Computed values

Compound; Symmetry; Case; Method; Remark; Result
GaBP2; P3m1; +1% biaxial strain in the (0001) plane; MS2; -; "E(ε) − E(0) 2.367 meV atom⁻¹; average in-plane stress (σ_xx + σ_yy)/2 (tensile > 0) 2.499 GPa"
CaF2; Fm-3m; +1.5% uniaxial strain along [001]; PBEsol+D3(BJ); -; "E(ε) − E(0) 1.314 meV atom⁻¹; uniaxial stress σ (positive in tension) 2.208 GPa"
wurtzite ZnO; P63mc; -2.4% biaxial strain in the (0001) plane; r²SCAN+rVV10; -; "E(ε) − E(0) 9.896 meV atom⁻¹; average in-plane stress (σ_xx + σ_yy)/2 (tensile > 0) -5.591 GPa"
frankdicksonite (barium fluoride); -; -3% biaxial strain in the (111) plane, other dimensions held; RPBE; -; "E(ε) − E(0) 14.94 meV atom⁻¹; average in-plane stress (σ_xx + σ_yy)/2 (tensile > 0) -4.144 GPa"
magnesium oxide; -; -1% biaxial strain in the (001) plane; rigid-ion Morse (force field); -; "E(ε) − E(0) 2.025 meV atom⁻¹; average in-plane stress (σ_xx + σ_yy)/2 (tensile > 0) -3.491 GPa"
PtS; P42/mmc; +1.5% uniaxial strain along [001]; GGA-PBEsol; -; "E(ε) − E(0) 2.380 meV atom⁻¹; uniaxial stress σ (positive in tension) 2.795 GPa"
tetragonal CdTi; P4/nmm; +1% biaxial strain in the (001) plane; rev-vdW-DF2; doubtful; E(ε) − E(0) 1.394 meV atom⁻¹
alpha-calcium; -; -1.5% biaxial strain in the (001) plane; PET-OMAD-S (machine-learned potential); -; "E(ε) − E(0) 1.056 meV atom⁻¹; average in-plane stress (σ_xx + σ_yy)/2 (tensile > 0) -0.289 GPa"